{"formula": "hexagonal ZrNbAlC", "sg": "#187", "case": "(11-20) slab, 7.9 Å thick layer", "xc": "SOGGA", "remark": "doubtful: it includes the strain energy of another functional's geometry", "E_surf [J m⁻²]": 2.6}